When SrPd₂Sn₂ [I4/mmm] is calculated with TM, the formation enthalpy is -0.70 eV atom⁻¹.

When Mo₄ZnSiC₂ [P6̄m2] (in the Mo₄ZnGaC₂ lattice) is calculated with HSE06 hybrid DFT, the theoretical energy gap is 0.00 eV.

We ran DFT-LDA on ZnPtSn [F4̄3m] and found that its lowest q = 0 optical phonon frequency ν_opt (minus sign if imaginary) is 143.5 cm^-1.

We ran HSE12s+SOC on LaPd₂Al [Pmmn] (remark: doubtful) and found that its D(E) averaged from about 0.2 eV below to about 0.2 eV above E_F is 0.458 states/eV per atom.

When thallium niobate [R3m] is calculated with DFT (PBEsol), the formation enthalpy is -2.10 eV atom⁻¹.

We ran r2SCAN meta-GGA on InAl₂P₂N [Imm2] (remark: without LO-TO splitting) and found that its highest phonon wavenumber at q = 0 (without LO–TO splitting) is 723 cm^-1.

We ran HSE06 hybrid DFT on Pb₂Si₂CGe₃ [Cm] and found that its formation enthalpy is 0.46 eV atom⁻¹.

When magnesium orthosilicate [P3̄m1] (uniaxially strained by -2.4% along [11̄00]) is calculated with SevenNet-l3i5 (machine-learned potential), the energy difference ΔE with respect to the unstrained lattice is 2.599 meV per atom and the tension-positive uniaxial stress is -3.317 GPa.

We ran MS-B86bl on LaYPd₂ [Pm] and found that its volume is 23.9 Å3/atom.

We ran HSE06 hybrid DFT on InGaS₂ [P2₁/m] (+2.4% equibiaxial strain in (010)) (remark: without LO-TO splitting) and found that its highest phonon wavenumber at q = 0 (without LO–TO splitting) is 424 cm^-1.

We ran DFT (PBEsol) on HfZrGe [P4/nmm] (remark: without LO-TO splitting) and found that its highest phonon wavenumber at q = 0 (without LO–TO splitting) is 263 cm^-1.

When silicon carbide [P3m1] (ε = +3% along [112̄0], all other strain components zero) is calculated with HSE06 hybrid DFT, the theoretical lowest direct bandgap is 3.782 eV, the energy difference ΔE with respect to the unstrained lattice is 14.60 meV per atom and the tension-positive uniaxial stress is 14.76 GPa. Experiment gives unstrained SiC (3C, F-43m) a smallest direct gap of 6.0 eV (298 K).

We ran HSE06 hybrid DFT on SrAgAl2Si [Imm2] and found that its volume is 20.9 Å3/atom.

When Ta₂NbAsP₂ [Amm2] is calculated with RPA@r²SCAN, the formation enthalpy is -0.91 eV atom⁻¹.

We ran DFT-LDA on SnGeBi₂Te₅ [R3m] (uniaxially strained by +0.8% along [11̄00]) and found that its theoretical lowest direct bandgap is 0.399 eV.

We ran r2SCAN meta-GGA on TaNb₂Sb₃ [Imm2] (remark: without LO-TO splitting) and found that its highest phonon wavenumber at q = 0 (without LO–TO splitting) is 234 cm^-1.

We ran DFT (PBEsol) on Rb4AuCl3 [Pm-3m] and found that its formation enthalpy is -1.48 eV atom⁻¹.

We ran GW (G0W0@PBEsol) on B2 ruthenium aluminide and found that its D(E) averaged from about 0.2 eV below to about 0.2 eV above E_F is 0.769 states/eV per atom and its ⟨v_F⟩ is 5.799 10⁵ m/s.

When TiSiO4 [Cmmm] is calculated with mBJ, the theoretical energy gap is 2.16 eV.

We ran MACE-MPA-0 (machine-learned potential) on NiPt₃Au₄ [R3̄m] and found that its volume is 16.3 Å3/atom.

We ran rMGGAC on SnGeSi₄ [P3m1] and found that its hole effective mass (harmonic mean over directions) is 0.220 m₀.

We ran DFT-LDA on barium platinate [P6₃mc] and found that its theoretical energy gap is 1.88 eV.

When Sc2Se3 [P21/m] is calculated with PET-OMAD-S (machine-learned potential), the volume is 23.7 Å3/atom.

When NbCoNiAl [F4̄3m] (4.5 GPa) is calculated with DFT (PBEsol), the D(E) averaged from about 0.2 eV below to about 0.2 eV above E_F is 1.008 states/eV per atom, the ⟨v_F⟩ is 2.101 10⁵ m/s, the spin polarisation near the Fermi level is -19.49 % and the maximum atom-resolved spin moment is 0.446 Bohr magnetons.

When NiAu [P4/nmm] (8 GPa) is calculated with DFT (PBEsol), the lowest q = 0 optical phonon frequency ν_opt (minus sign if imaginary) is 90.01 cm^-1.

We ran r2SCAN meta-GGA on MgY2Ag [Fm-3m] and found that its B_0 is 55 GPa.

We ran HSE06 hybrid DFT on MgYNO [Pmc2₁] and found that its theoretical lowest direct bandgap is 2.609 eV.

When LaOH [R3̄m] (in the AcOH lattice) is calculated with HSE06 hybrid DFT, the theoretical lowest direct bandgap is 4.625 eV.

When InGaAl2N4 [C2/m] (at 12 GPa) is calculated with DFT (PBEsol), the lowest q = 0 optical phonon frequency ν_opt (minus sign if imaginary) is 157.9 cm^-1.

When HfVWSi₆ [Fmm2] is calculated with DFT (PBEsol), the D(E) averaged from about 0.2 eV below to about 0.2 eV above E_F is 0.254 states/eV per atom, the polycrystalline shear modulus in the Voigt-Reuss-Hill approximation is 136.7 GPa, the isotropic Young's modulus in the Voigt–Reuss–Hill (VRH) scheme is 327.4 GPa, the ν (Hill average) is 0.197, the polycrystalline longitudinal elastic wave velocity v_l is 6.851 km s⁻¹ and the S-wave velocity of the polycrystalline material is 4.208 km s⁻¹.

When NaCl-type magnesium telluride is calculated with RPA@r²SCAN, the energy difference ΔE with respect to the zincblende phase is 45.93 meV per atom.

We ran PBEsol+SOC on MgLuCu₂ [Fm3̄m] and found that its D(E) averaged from about 0.2 eV below to about 0.2 eV above E_F is 0.669 states/eV per atom.